Computed values

1. substitutional antimony on an nickel site in a-Ni<sub>50</sub>Ta<sub>50</sub>, mean over sites: RPBE on r²SCAN geometries (remark: not checked against measurements; a learned potential made the glass; some hops end in hardly any well; only 2 sites gave a value; sites were chosen for an easy hop of the host's atom) hopping barrier to a neighbouring vacant Ni site 1.25 eV